An interstitial Au atom in zinc-blende GeSi (ordered structure, +1 charge state) was studied in PBEsol, where its radial distance R of the 3 nearest Si atoms from Au equals 2.45 Å and its radial distance R of the 3 nearest Ge atoms from Au equals 2.56 Å.